Relaxed structures from a DFT study of one H2 molecule in amorphous In2O3

They can include metastable forms, forms that only their symmetry keeps from distorting, and reference structures, such as a clean host or a free molecule. Many lattices were held, and may come from another functional. Learned potentials proposed many of the starting structures, and made any amorphous part.

A cell of the film with one added H2 (2 H, 42 In and 63 O atoms), relaxed in r2SCAN+rVV10:
107
Lattice="11.0114 0.0667 -0.1634 0.0667 11.1429 -0.1316 -0.1634 -0.1316 11.095" pbc="T T T"
O 6.389 5.612 0.097
In 4.343 9.749 0.077
O 0.204 7.802 0.243
In 6.129 3.569 0.281
O 3.405 0.649 0.453
O 3.973 3.921 0.502
O 0.57 10.541 0.59
In 7.656 0.748 0.721
In 9.816 3.248 0.789
O 2.917 8.429 0.805
In 7.237 8.354 1.119
In 10.124 6.501 1.226
In 4.532 5.967 1.252
O 0.853 2.215 1.381
In 2.065 3.993 1.48
O 6.176 1.986 1.711
O 8.062 10.164 1.705
O 10.972 4.681 1.943
In 1.231 9.049 1.879
O 5.11 10.206 2.011
O 9.061 1.684 2.177
O 5.705 7.458 2.234
O 2.666 5.866 2.251
In 4.348 1.041 2.355
O 8.504 7.194 2.451
O 8.276 4.416 2.694
O 5.558 4.615 2.759
O 3.009 2.689 2.947
O 0.165 7.475 3.025
In 9.245 10.924 3.184
In 1.271 1.362 3.251
O 0.308 10.545 3.288
In 7.349 2.651 3.4
In 6.897 6.033 3.46
In 4.614 8.848 3.486
O 2.537 8.568 3.662
In 10.098 4.389 3.812
O 2.858 0.129 3.904
In 1.913 6.553 4.087
In 4.433 3.652 4.199
O 5.379 1.764 4.305
In 9.612 7.774 4.272
O 8.132 1.106 4.614
O 0.266 2.645 4.564
O 5.294 7.119 4.762
O 8.687 9.584 4.792
O 2.984 4.847 5.04
In 1.424 9.826 4.988
O 5.484 9.984 5.129
O 8.751 3.669 5.222
O 0.288 5.564 5.192
O 8.019 6.698 5.26
In 4.01 0.59 5.637
O 5.849 4.403 5.757
In 9.757 1.927 5.862
O 0.023 8.391 5.885
In 6.502 8.227 6.043
O 0.035 0.102 6.115
In 6.957 0.181 6.065
In 1.488 3.752 6.113
O 2.523 7.269 6.153
In 4.263 5.981 6.333
O 2.755 2.111 6.364
O 2.701 10.413 6.547
In 8.125 4.987 6.678
In 9.74 9.906 6.776
O 5.412 1.09 7.21
In 0.666 6.747 7.171
O 7.402 9.674 7.22
O 8.732 0.693 7.255
O 0.068 2.703 7.421
In 5.745 3.168 7.532
O 4.952 7.648 7.549
In 1.41 0.936 7.621
O 10.002 5.636 7.73
In 3.137 8.741 7.739
O 7.802 3.247 7.863
O 1.696 4.876 7.913
O 4.566 4.863 8.093
O 7.289 6.132 8.201
O 9.773 8.488 8.294
H 6.401 8.185 8.409
H 7.109 7.873 8.453
O 1.536 7.854 8.742
O 0.494 10.95 8.939
In 8.718 1.772 9.048
In 0.014 4.115 9.112
O 3.751 10.085 9.153
O 2.39 1.99 9.284
In 8.991 6.706 9.283
In 5.55 6.395 9.391
In 7.181 9.696 9.387
O 5.148 2.76 9.523
In 3.181 4.088 9.523
In 4.278 0.905 9.551
O 8.737 11.022 9.944
O 10.458 2.46 9.994
In 10.411 9.554 9.983
O 3.704 6.181 10.303
O 5.939 -0.045 10.509
O 5.757 8.326 10.52
O 1.373 4.75 10.633
O 9.534 5.181 10.623
In 1.82 6.913 10.566
O 8.434 8.26 10.579
In 1.193 0.892 10.782
O 7.847 2.543 10.87

A cell of the film with one added H2 (2 H, 42 In and 63 O atoms), relaxed in r2SCAN+rVV10:
107
Lattice="11.1558 -0.2414 0.0175 -0.2444 11.0347 -0.1918 0.016 -0.192 11.0832" pbc="T T T"
O 10.392 3.617 0.19
O 7.683 5.639 0.162
In 4.385 0.905 0.344
O 2.497 10.512 0.278
O 0.264 1.111 0.412
O 2.416 7.461 0.383
O 5.085 8.031 0.636
In 6.473 9.697 0.553
H 0.396 9.054 0.843
In 9.529 10.687 0.851
O 2.729 2.171 0.996
In 6.569 3.962 1.037
O 2.035 4.715 1.025
In 8.745 7.298 1.022
H 1.109 9.052 1.079
In 0.748 6.382 1.397
O 5.403 2.254 1.708
O 8.142 9.285 1.791
O 4.888 10.503 1.76
In 9.754 3.081 2.049
In 1.609 0.709 2.089
O 5.092 5.069 2.106
In 3.534 8.676 2.154
In 3.605 3.576 2.271
O 10.449 7.365 2.307
O 8.96 1.196 2.355
O 10.78 10.408 2.628
O 7.905 3.894 2.686
O 10.807 4.718 2.904
O 7.882 6.836 2.961
O 1.896 7.444 2.996
O 2.318 10.273 3.133
O 0.442 2.389 3.156
In 5.448 0.857 3.465
In 0.454 8.952 3.501
In 5.978 6.267 3.588
O 4.472 7.722 3.788
O 3.564 1.81 3.9
In 7.944 8.866 3.905
O 2.864 4.478 3.99
In 9.838 6.181 4.049
In 10.096 0.879 4.129
O 6.231 10.318 4.336
In 0.858 4.019 4.428
In 7.364 3.546 4.642
In 2.686 6.567 4.732
O 9.809 8.13 4.792
O 8.772 10.47 4.989
O 6.043 1.997 5.14
O 5.704 4.833 5.109
In 2.501 0.347 5.218
O 0.62 6.053 5.25
O 6.843 7.587 5.31
O 1.133 9.331 5.423
O 8.831 2.225 5.493
In 4.136 3.337 5.492
O 8.724 5.076 5.482
O 0.408 0.768 5.574
In 5.171 8.938 5.554
In 7.504 0.491 6.224
O 3.774 10.493 6.205
O 0.365 3.592 6.449
O 3.67 7.679 6.351
In 10.205 9.571 6.365
O 2.926 5.157 6.456
O 2.755 2.055 6.592
In 7.93 6.461 6.838
In 9.484 3.663 6.982
In 2.164 9 7.142
O 6.242 9.778 7.253
In 1.087 5.48 7.424
In 4.58 6.027 7.378
In 0.499 1.631 7.458
O 4.822 3.857 7.559
O 9.171 7.994 7.674
O 9.049 -0.226 7.83
O 0.462 10.479 7.771
O 6.82 1.402 8.022
O 7.857 4.437 8.14
O 6.37 6.812 8.087
O 10.289 5.354 8.249
O 1.262 7.449 8.226
In 5.003 -0.005 8.308
In 3.185 2.868 8.462
O 10.073 2.377 8.58
In 7.755 9.264 8.669
O 2.93 9.944 8.783
In 6.25 3.245 8.919
In 10.595 7.41 9.191
O 1.628 1.673 9.26
O 2.006 4.404 9.275
O 4.101 6.821 9.292
In 8.555 1.219 9.352
O 4.587 1.723 9.527
In 1.009 10.677 9.808
In 9.212 4.499 9.958
O 5.218 10.187 10.073
In 6.13 6.501 10.202
In 3.586 8.645 10.257
O 5.2 4.517 10.412
O 7.589 8.024 10.364
O 10.513 9.163 10.359
O 7.674 2.827 10.47
O 8.225 -0.333 10.663
In 3.251 5.474 10.656
In 1.114 2.909 10.89
O 10.344 6.212 10.899

A cell of the film with one added H2 (2 H, 42 In and 63 O atoms), relaxed in r2SCAN+rVV10:
107
Lattice="11.1558 -0.2414 0.0175 -0.2444 11.0347 -0.1918 0.016 -0.192 11.0832" pbc="T T T"
O 10.329 3.548 0.146
O 7.611 5.634 0.172
In 4.363 0.879 0.375
O 0.257 1.088 0.411
O 2.473 10.396 0.419
In 6.45 9.708 0.552
O 4.925 8.108 0.665
O 1.996 4.664 0.926
In 9.554 10.617 0.863
O 2.722 2.133 0.989
In 8.709 7.296 1.016
In 6.61 3.94 1.079
In 0.703 6.383 1.308
H 3.389 6.444 1.584
O 5.398 2.256 1.69
H 4.07 6.113 1.665
O 8.103 9.273 1.811
O 4.964 10.578 1.832
In 9.766 3.041 2.036
In 1.591 0.722 2.105
In 3.618 3.574 2.223
O 5.264 4.933 2.35
O 10.477 7.417 2.25
In 3.615 8.922 2.264
O 8.982 1.145 2.361
O 10.809 10.38 2.618
O 7.956 3.85 2.73
O 10.813 4.738 2.823
O 1.988 7.558 2.836
O 7.918 6.828 2.981
O 0.429 2.388 3.146
O 2.346 10.382 3.209
In 5.492 0.961 3.507
In 0.486 8.945 3.493
In 6.036 6.315 3.716
O 4.533 7.794 3.811
O 3.582 1.894 3.917
O 2.867 4.555 3.893
In 7.982 8.887 3.922
In 9.845 6.184 3.997
In 10.101 0.87 4.145
In 0.882 4.054 4.35
O 6.248 10.403 4.413
In 7.363 3.602 4.686
In 2.715 6.637 4.656
O 9.845 8.118 4.783
O 8.808 10.456 5.024
O 0.661 6.092 5.134
O 6.014 2.105 5.18
In 2.529 0.389 5.257
O 5.721 4.944 5.285
O 6.911 7.635 5.351
O 1.181 9.31 5.408
O 8.809 2.209 5.503
In 4.116 3.406 5.488
O 8.757 5.092 5.484
O 0.419 0.747 5.574
In 5.221 8.976 5.611
In 7.546 0.492 6.277
O 3.711 7.694 6.334
O 3.788 10.516 6.277
O 0.349 3.594 6.358
O 2.957 5.18 6.368
In 10.245 9.527 6.384
O 2.721 2.082 6.582
In 8.024 6.457 6.899
In 9.493 3.639 6.98
In 2.211 9.02 7.14
In 1.079 5.46 7.307
In 4.652 6.019 7.296
O 6.269 9.756 7.327
In 0.503 1.619 7.45
O 4.787 3.858 7.61
O 9.251 7.982 7.749
O 0.482 10.459 7.776
O 9.073 -0.234 7.853
O 6.824 1.397 8.057
O 7.854 4.385 8.149
O 6.42 6.771 8.101
O 1.257 7.419 8.058
O 10.29 5.338 8.211
In 5.034 -0.028 8.375
In 3.181 2.807 8.465
O 10.093 2.35 8.562
In 7.821 9.234 8.708
O 2.901 9.929 8.851
In 6.214 3.239 8.964
O 1.902 4.33 9.126
O 1.63 1.617 9.267
O 4.12 6.825 9.252
In 10.759 7.355 9.267
In 8.569 1.216 9.374
O 4.581 1.71 9.555
In 1.004 10.633 9.839
In 9.168 4.496 9.941
O 5.174 10.209 10.133
In 6.057 6.479 10.207
In 3.451 8.574 10.309
In 3.082 5.451 10.449
O 7.496 8.017 10.412
O 10.572 9.095 10.44
O 7.651 2.81 10.487
O 5.106 4.515 10.493
O 8.011 10.67 10.473
In 1.066 2.867 10.857
O 10.223 6.151 10.886
O 1.939 7.172 10.947

A cell of the film with one added H2 (2 H, 42 In and 63 O atoms), relaxed in r2SCAN+rVV10:
107
Lattice="11.1558 -0.2414 0.0175 -0.2444 11.0347 -0.1918 0.016 -0.192 11.0832" pbc="T T T"
O 10.379 3.54 0.219
O 7.709 5.673 0.169
In 4.417 0.892 0.323
O 2.402 7.472 0.423
O 2.521 10.412 0.435
O 0.334 1.096 0.47
O 5.102 8.036 0.581
In 6.503 9.686 0.563
O 2.759 2.158 0.84
In 9.6 10.663 0.883
O 2.081 4.69 1.02
In 8.808 7.315 0.996
In 6.61 4.033 1.097
In 0.797 6.343 1.427
O 5.439 2.288 1.636
O 4.958 10.549 1.723
O 8.17 9.29 1.809
In 9.829 3.027 2.114
In 1.757 0.714 2.172
In 3.63 3.511 2.206
O 10.513 7.375 2.249
In 3.506 8.715 2.158
O 5.167 5.007 2.293
O 9.009 1.144 2.415
O 10.865 10.401 2.61
O 7.998 3.897 2.711
O 10.894 4.691 2.911
O 7.924 6.826 2.957
O 1.934 7.39 3.067
O 0.444 2.336 3.275
O 2.282 10.133 3.304
In 5.504 0.93 3.39
O 3.427 1.556 3.51
In 0.465 8.943 3.474
In 5.992 6.398 3.643
O 4.894 8.176 3.596
In 7.965 8.895 3.892
O 2.88 4.198 4.004
H 3.567 5.642 3.971
In 9.792 6.118 3.977
H 3.858 6.383 4.012
In 10.168 0.79 4.18
O 6.33 10.582 4.438
In 0.891 3.95 4.541
In 7.359 3.632 4.645
O 9.828 8.081 4.694
O 5.841 2.275 4.956
In 2.189 6.918 5.093
O 8.871 10.399 5.08
In 2.623 0.479 5.193
O 5.805 5.081 5.315
O 6.924 7.712 5.35
O 0.385 5.869 5.367
O 8.786 2.211 5.517
In 4.227 3.579 5.533
O 8.711 5.083 5.498
O 1.136 8.78 5.522
In 5.238 9.078 5.52
O 0.511 0.515 5.659
In 7.638 0.501 6.298
O 3.752 7.81 6.327
In 10.289 9.329 6.344
O 3.76 10.537 6.285
O 2.925 2.174 6.391
O 2.829 5.31 6.427
O 0.338 3.394 6.551
In 7.871 6.452 6.854
In 9.465 3.697 6.995
In 4.569 6.133 7.335
In 2.217 9.079 7.25
O 6.361 9.858 7.274
In 0.1 1.376 7.566
In 1.063 5.347 7.564
O 4.695 3.982 7.654
O 9.197 7.975 7.703
O 9.219 -0.085 7.89
O 0.431 10.244 7.852
O 6.813 1.484 8.008
O 7.805 4.493 8.143
O 6.35 6.922 8.11
O 1.328 7.387 8.24
In 5.075 0.03 8.327
O 10.27 5.341 8.273
In 3.071 2.747 8.358
O 9.948 2.474 8.682
In 7.859 9.301 8.697
In 6.17 3.328 8.941
O 2.947 10.021 8.9
O 1.494 1.582 9.154
In 10.678 7.402 9.231
O 1.993 4.308 9.299
O 4.058 6.825 9.277
In 8.455 1.285 9.443
O 4.541 1.746 9.483
In 1.039 10.625 9.914
In 9.219 4.476 9.985
O 5.271 10.218 10.063
In 6.149 6.532 10.196
In 3.606 8.628 10.291
O 7.646 8.041 10.374
O 7.593 2.881 10.492
O 5.205 4.582 10.501
O 10.598 9.091 10.497
In 3.238 5.468 10.628
O 8.288 -0.343 10.672
In 1.108 2.865 10.854
O 10.391 6.146 10.892

A cell of the film with one added H2 (2 H, 42 In and 63 O atoms), relaxed in r2SCAN+rVV10:
107
Lattice="11.1558 -0.2414 0.0175 -0.2444 11.0347 -0.1918 0.016 -0.192 11.0832" pbc="T T T"
O 10.394 3.618 0.13
O 7.663 5.644 0.158
In 4.362 0.921 0.337
O 2.442 10.523 0.313
O 0.244 1.163 0.401
O 2.403 7.53 0.512
In 6.464 9.712 0.574
O 5.126 8.014 0.728
In 9.547 10.656 0.829
In 6.513 3.915 0.885
O 2.73 2.189 0.99
In 8.739 7.315 1.015
O 1.961 4.726 1.096
In 0.708 6.4 1.412
O 5.381 2.283 1.712
O 4.815 5.164 1.662
O 4.85 10.524 1.747
O 8.133 9.299 1.806
In 9.757 3.059 1.973
In 1.599 0.709 2.071
In 3.469 8.676 2.196
O 8.964 1.183 2.336
In 3.585 3.544 2.335
O 10.426 7.393 2.302
O 7.881 3.886 2.498
O 10.801 10.39 2.588
O 10.725 4.712 2.914
O 7.795 6.837 2.925
O 0.442 2.393 3.13
O 1.848 7.431 3.072
In 5.846 6.229 3.172
O 2.3 10.266 3.156
In 5.434 0.826 3.474
In 0.423 8.951 3.523
O 4.458 7.649 3.799
O 3.556 1.791 3.892
In 7.905 8.86 3.906
O 2.808 4.47 4.028
In 10.105 0.87 4.098
In 9.788 6.181 4.067
O 5.571 4.478 4.324
O 6.19 10.266 4.318
In 7.397 3.455 4.448
In 0.795 4.023 4.423
In 2.632 6.559 4.797
O 9.78 8.13 4.783
O 8.762 10.483 4.963
O 6.089 1.923 5.145
In 2.475 0.342 5.225
O 0.549 6.045 5.275
O 8.859 2.244 5.414
In 4.118 3.286 5.449
O 8.592 5.074 5.442
O 6.916 7.68 5.392
O 1.073 9.345 5.453
O 0.406 0.794 5.56
In 5.163 8.901 5.575
H 5.54 5.543 5.691
H 5.695 6.277 5.901
In 7.483 0.476 6.198
O 3.741 10.487 6.204
O 3.621 7.709 6.394
In 10.166 9.572 6.376
O 0.347 3.607 6.454
O 2.876 5.19 6.513
O 2.759 2.063 6.602
In 9.447 3.683 6.923
In 7.913 6.482 6.895
In 2.123 9.038 7.164
O 6.186 9.805 7.259
In 0.497 1.658 7.449
O 4.854 3.897 7.409
In 1.047 5.485 7.467
In 4.422 6.091 7.584
O 9.176 7.997 7.722
O 8.998 -0.265 7.809
O 0.417 10.512 7.79
O 6.82 1.401 7.99
O 7.841 4.515 8.085
O 6.317 6.919 8.134
O 10.264 5.361 8.249
O 1.251 7.465 8.245
In 4.958 0.008 8.305
O 10.019 2.377 8.509
In 3.209 2.938 8.453
In 7.678 9.235 8.651
In 6.273 3.257 8.787
O 2.899 9.965 8.813
O 1.634 1.725 9.238
In 10.604 7.447 9.241
In 8.551 1.195 9.324
O 2.117 4.464 9.365
O 4.584 1.739 9.503
O 4.06 6.848 9.466
In 0.993 10.726 9.818
In 9.196 4.51 9.937
O 5.183 10.181 10.094
O 5.257 4.509 10.212
In 6.149 6.533 10.215
In 3.529 8.684 10.327
O 7.684 2.838 10.378
O 7.611 8.047 10.391
O 10.614 9.142 10.474
O 8.222 -0.342 10.649
In 1.143 2.96 10.875
In 3.38 5.472 10.922
O 10.324 6.204 10.904

A cell of the film (42 In and 63 O atoms), relaxed in r2SCAN+rVV10:
105
Lattice="11.0638 -0.0253 -0.0819 -0.0241 11.4041 -0.0858 -0.0819 -0.0889 11.0523" pbc="T T T"
In 1.199 0.385 0.028
In 9.03 1.548 -0.043
In 7.038 4.009 0.15
O 5.207 10.246 0.215
O 7.02 8.072 0.26
O 4.002 7.573 0.572
O 7.801 11.306 0.615
O 10.061 9.132 0.674
In 3.607 3.401 1.038
O 5.249 4.887 1.052
O 10.557 0.795 1.214
O 8.217 5.45 1.15
O 0.011 6.663 1.256
O 2.29 10.338 1.257
O 4.875 1.677 1.436
O 2.465 5.107 1.435
In 8.912 7.399 1.432
O 2.197 1.808 1.49
O 7.92 2.686 1.584
O 10.642 3.902 1.745
In 0.947 8.665 1.757
In 6.086 9.169 1.893
In 9.363 10.485 2.137
In 6.737 1.188 2.362
In 4.035 6.327 2.353
In 3.497 0.303 2.469
In 0.545 2.25 2.656
O 8.026 8.84 2.686
In 8.757 4.315 2.79
In 0.678 5.562 2.953
O 5.415 10.927 2.956
O 1.992 7.339 3.072
O 5.333 7.76 3.163
O 0.007 9.84 3.23
O 9.705 6.15 3.457
O 8.241 0.137 3.563
O 1.442 3.819 3.942
O 2.509 0.497 4.239
O 3.861 5.812 4.331
O 10.9 1.333 4.36
O 6.77 1.959 4.416
O 9.248 3.551 4.647
O 7.099 5.349 4.643
In 6.452 11.086 4.785
O 4.218 2.848 4.881
In 6.367 7.32 4.928
In 0.786 10.843 4.857
In 2.775 7.558 5.022
In 8.838 1.525 5.082
In 6.053 3.686 5.416
In 9.142 5.658 5.466
In 0.259 3.2 5.631
In 3.031 4.423 5.591
O 1.968 9.294 5.661
O 6.787 9.259 5.7
O 0.123 5.301 5.809
In 3.436 1.23 5.986
O 4.627 7.855 6.054
O 4.932 11.221 6.178
O 7.912 0.165 6.43
O 8.23 7.314 6.384
O 10.471 10.421 6.424
In 8.68 9.419 6.631
O 2.373 6.242 6.732
O 2.011 3.03 6.825
O 10.04 2.184 6.876
O 4.851 4.813 6.904
O 1.761 0.319 7.2
O 7.007 3.019 7.225
In 5.133 9.485 7.332
O 9.27 5.196 7.661
In 0.461 5.946 7.73
In 4.162 6.684 7.74
In 1.51 9.587 7.673
In 6.61 1.068 7.849
O 4.44 1.848 7.865
O 0.148 7.963 7.946
In 10.567 0.496 8.072
In 8.829 3.245 8.218
In 7.934 6.735 8.478
O 3.38 8.839 8.467
O 5.948 7.691 8.602
In 2.341 1.897 8.669
In 5.052 3.739 8.709
O 8.519 9.062 8.73
O 5.919 10.832 8.826
O 8.679 1.015 8.975
O 0.311 10.408 9.38
O 6.629 5.127 9.47
O 3.851 5.66 9.509
O 0.489 1.754 9.636
O 0.759 5.149 9.633
In 10.457 8.496 9.743
O 2.967 0.058 9.985
O 6.307 2.262 9.953
O 3.58 2.874 10.088
O 9.274 6.752 10.099
In 7.134 9.767 10.157
O 8.977 3.46 10.267
In 4.847 0.815 10.42
In 5.517 6.595 10.564
In 3.274 9.349 10.577
In 2.195 6.196 10.723
O 1.458 8.164 10.691
In 10.21 5.008 10.934

A cell of the film with one added H2 (2 H, 42 In and 63 O atoms), relaxed in r2SCAN+rVV10:
107
Lattice="11.0638 -0.0253 -0.0819 -0.0241 11.4041 -0.0858 -0.0819 -0.0889 11.0523" pbc="T T T"
In 1.202 0.388 0.027
In 9.03 1.55 -0.043
In 7.037 4.009 0.149
O 5.213 10.246 0.214
O 7.021 8.073 0.257
O 4.001 7.573 0.574
O 7.804 11.305 0.612
O 10.069 9.136 0.664
In 3.608 3.401 1.037
O 5.247 4.888 1.05
O 8.218 5.448 1.144
O 10.559 0.799 1.21
O 0.011 6.664 1.256
O 2.298 10.339 1.251
O 4.876 1.677 1.435
O 2.465 5.107 1.438
In 8.911 7.4 1.404
O 2.198 1.809 1.488
O 7.919 2.686 1.583
O 10.642 3.9 1.742
In 0.953 8.668 1.748
In 6.097 9.169 1.896
In 9.369 10.491 2.127
In 6.738 1.186 2.361
In 4.038 6.328 2.354
In 3.5 0.304 2.468
In 0.547 2.25 2.656
O 8.044 8.838 2.677
In 8.752 4.313 2.79
In 0.677 5.558 2.95
O 5.417 10.925 2.955
O 1.986 7.343 3.077
O 5.342 7.758 3.162
O 0.027 9.868 3.209
O 9.703 6.134 3.46
O 8.245 0.134 3.559
O 1.444 3.82 3.942
O 2.512 0.505 4.236
O 3.864 5.819 4.333
O 10.903 1.333 4.36
O 6.767 1.951 4.416
O 9.247 3.543 4.647
O 7.099 5.337 4.627
H 10.447 7.991 4.736
In 6.454 11.084 4.783
O 4.217 2.852 4.878
In 6.361 7.306 4.933
In 0.793 10.849 4.861
In 2.777 7.566 5.022
In 8.839 1.52 5.082
In 6.053 3.682 5.413
H 10.746 8.05 5.428
In 9.134 5.645 5.475
In 0.262 3.193 5.633
In 3.03 4.427 5.589
O 1.99 9.312 5.669
O 6.791 9.254 5.688
O 0.117 5.287 5.82
In 3.441 1.232 5.985
O 4.628 7.856 6.057
O 4.935 11.221 6.179
O 7.912 0.161 6.43
O 8.191 7.29 6.396
O 10.467 10.428 6.427
In 8.679 9.408 6.625
O 2.369 6.247 6.727
O 2.015 3.034 6.825
O 10.04 2.181 6.876
O 4.851 4.817 6.902
O 1.763 0.326 7.197
O 7.008 3.021 7.224
In 5.136 9.485 7.331
O 9.273 5.195 7.67
In 0.463 5.94 7.734
In 4.157 6.687 7.742
In 1.523 9.6 7.681
In 6.609 1.068 7.845
O 4.442 1.85 7.863
O 0.161 7.964 7.941
In 10.563 0.495 8.074
In 8.831 3.242 8.217
In 7.926 6.729 8.484
O 3.384 8.84 8.469
O 5.942 7.696 8.61
In 2.34 1.901 8.667
In 5.052 3.74 8.706
O 8.521 9.058 8.725
O 5.92 10.833 8.825
O 8.676 1.015 8.976
O 0.315 10.408 9.378
O 6.625 5.129 9.47
O 3.847 5.659 9.508
O 0.487 1.756 9.635
O 0.76 5.145 9.637
In 10.461 8.497 9.735
O 2.969 0.058 9.979
O 6.307 2.264 9.951
O 3.58 2.875 10.087
O 9.276 6.753 10.101
In 7.135 9.768 10.152
O 8.975 3.459 10.266
In 4.848 0.816 10.418
In 5.513 6.595 10.565
In 3.28 9.35 10.577
In 2.195 6.195 10.725
O 1.462 8.163 10.686
In 10.211 5.002 10.935

A cell of the film with one added H2 (2 H, 42 In and 63 O atoms), relaxed in r2SCAN+rVV10:
107
Lattice="11.0638 -0.0253 -0.0819 -0.0241 11.4041 -0.0858 -0.0819 -0.0889 11.0523" pbc="T T T"
In 1.204 0.384 0.03
In 9.041 1.55 -0.046
In 7.041 4.01 0.146
O 7.033 8.075 0.247
O 5.215 10.245 0.209
O 4.001 7.574 0.581
O 7.811 11.308 0.605
O 10.078 9.133 0.677
In 3.612 3.403 1.03
O 5.252 4.884 1.046
O 8.22 5.45 1.147
O 10.564 0.8 1.215
O 0.013 6.661 1.25
O 2.297 10.346 1.251
O 4.88 1.684 1.428
O 2.47 5.105 1.435
In 8.921 7.399 1.433
O 2.201 1.812 1.49
O 7.928 2.691 1.577
O 10.642 3.899 1.748
In 0.957 8.665 1.762
In 6.121 9.175 1.882
In 9.381 10.493 2.135
In 6.752 1.193 2.352
In 4.036 6.322 2.36
In 3.507 0.314 2.464
In 0.552 2.25 2.66
O 8.053 8.855 2.676
In 8.753 4.317 2.791
In 0.673 5.556 2.949
O 5.451 10.947 2.929
O 1.973 7.318 3.086
O 5.415 7.704 3.114
O 0.027 9.853 3.23
O 9.701 6.153 3.453
O 8.258 0.144 3.562
H 3.814 9.242 3.605
O 1.447 3.82 3.946
H 3.376 9.678 4.041
O 2.511 0.489 4.239
O 3.86 5.825 4.343
O 10.905 1.339 4.366
O 6.775 1.959 4.41
O 9.25 3.554 4.648
O 7.099 5.343 4.645
In 6.454 11.092 4.777
O 4.221 2.848 4.873
In 6.345 7.304 4.938
In 0.773 10.851 4.875
In 8.841 1.526 5.084
In 2.709 7.522 5.058
In 6.058 3.681 5.415
In 9.139 5.664 5.464
In 0.257 3.21 5.632
In 3.038 4.416 5.592
O 1.905 9.268 5.691
O 6.772 9.255 5.688
O 0.123 5.316 5.806
In 3.432 1.236 5.983
O 4.598 7.856 6.049
O 4.911 11.209 6.151
O 7.9 0.166 6.427
O 8.217 7.313 6.385
O 10.447 10.432 6.426
In 8.664 9.419 6.627
O 2.013 3.024 6.82
O 2.369 6.217 6.76
O 10.041 2.188 6.877
O 4.854 4.814 6.902
O 1.754 0.316 7.194
O 7.009 3.021 7.224
In 5.122 9.487 7.321
O 9.271 5.198 7.658
In 0.447 5.941 7.742
In 4.166 6.685 7.746
In 1.504 9.589 7.699
In 6.608 1.072 7.85
O 4.442 1.846 7.857
O 0.144 7.959 7.957
In 10.56 0.497 8.074
In 8.828 3.248 8.216
In 7.931 6.738 8.481
O 3.379 8.839 8.471
O 5.946 7.694 8.597
In 2.337 1.893 8.665
In 5.051 3.74 8.708
O 8.519 9.062 8.726
O 5.912 10.832 8.816
O 8.674 1.016 8.973
O 0.305 10.409 9.384
O 6.629 5.13 9.468
O 3.855 5.661 9.515
O 0.486 1.751 9.637
O 0.76 5.14 9.639
In 10.455 8.494 9.749
O 6.303 2.266 9.947
O 2.967 0.057 9.977
O 3.576 2.873 10.08
O 9.275 6.749 10.097
In 7.135 9.773 10.145
O 8.979 3.459 10.264
In 4.846 0.815 10.415
In 5.519 6.595 10.573
In 3.28 9.347 10.58
In 2.195 6.195 10.724
O 1.463 8.165 10.694
In 10.209 5.005 10.936

A cell of the film with one added H2 (2 H, 42 In and 63 O atoms), relaxed in r2SCAN+rVV10:
107
Lattice="11.0638 -0.0253 -0.0819 -0.0241 11.4041 -0.0858 -0.0819 -0.0889 11.0523" pbc="T T T"
In 1.173 0.481 0.018
In 8.786 1.53 -0.008
In 10.288 5.096 -0.047
O 5.173 10.208 0.124
In 7.037 4.045 0.203
O 7.011 8.047 0.287
O 3.921 7.568 0.523
O 10.072 9.167 0.713
O 7.631 11.335 0.69
In 3.583 3.426 0.996
O 10.488 0.87 1.146
O 5.223 4.933 1.063
O 8.205 5.492 1.197
O -0.02 6.691 1.319
O 2.237 10.372 1.295
O 2.449 5.127 1.434
In 8.891 7.449 1.447
O 4.835 1.715 1.465
O 2.145 1.858 1.485
O 7.871 2.758 1.67
O 10.593 3.958 1.829
In 0.911 8.672 1.794
In 6.149 9.296 1.799
In 9.33 10.564 2.077
In 3.954 6.393 2.346
In 3.481 0.327 2.439
In 6.684 1.277 2.471
In 0.498 2.302 2.65
O 8.029 8.938 2.649
In 8.675 4.394 2.886
In 0.628 5.588 3.006
O 5.212 7.926 3.015
O 5.417 10.969 2.951
O 1.985 7.333 3.129
O -0.039 9.881 3.23
O 9.706 6.213 3.521
O 8.273 0.206 3.575
O 1.479 3.886 3.972
O 2.53 0.539 4.225
O 10.911 1.37 4.36
O 6.838 2.086 4.442
O 4.069 5.989 4.411
O 7.142 5.428 4.572
O 4.26 3.06 4.727
O 9.292 3.618 4.71
In 6.656 10.763 4.674
In 6.078 7.281 4.764
In 0.801 10.884 4.79
In 8.822 1.579 5.112
In 2.759 7.613 5.063
In 6.1 3.771 5.408
O 7.117 8.95 5.406
In 9.191 5.737 5.517
In 3.043 4.528 5.601
In 0.272 3.218 5.657
O 1.92 9.33 5.661
In 3.587 1.41 5.808
O 0.187 5.315 5.861
O 5.19 0.015 6.031
O 4.569 8.182 6.122
O 7.993 0.04 6.393
O 10.632 10.501 6.509
O 2.091 2.901 6.717
H 6.847 6.48 6.749
O 8.701 7.352 6.691
In 8.771 9.397 6.657
O 2.421 6.297 6.759
O 10.04 2.159 6.888
O 4.853 4.89 6.909
H 6.318 5.931 6.881
O 7.044 3.024 7.196
In 4.299 10.067 7.222
O 2.522 0.031 7.267
In 6.587 1.034 7.676
O 4.538 1.955 7.742
O 9.328 5.122 7.729
In 1.337 9.58 7.666
In 0.445 5.942 7.791
In 4.212 6.894 7.787
O 0.144 7.941 8.053
In 10.406 0.506 8.179
In 8.816 3.222 8.274
O 3.228 8.818 8.534
In 2.491 1.775 8.601
In 8.003 6.679 8.578
In 5.077 3.782 8.711
O 5.708 10.897 8.696
O 6.016 7.707 8.798
O 8.565 9.234 8.783
O 8.563 1.061 8.968
O 0.3 10.458 9.405
O 0.596 1.751 9.473
O 6.652 5.105 9.489
O 3.86 5.696 9.459
O 0.75 5.147 9.688
In 10.414 8.553 9.804
In 6.816 9.521 9.861
O 6.348 2.287 10.032
O 3.625 2.869 10.048
O 3.001 0.106 10.094
O 9.293 6.775 10.179
O 8.996 3.44 10.333
In 4.938 0.81 10.477
In 5.5 6.557 10.63
In 3.177 9.375 10.625
In 2.2 6.225 10.697
O 1.395 8.18 10.744
